{"compound": "interstitial Ni in amorphous ZrO₂", "system": "charge state 0, averaged over cells", "method": "r2SCAN", "remark": "not checked against measurements; a learned potential made the glass", "barrier to diffuse 10 Å from its lowest-energy site [eV]": 1.82}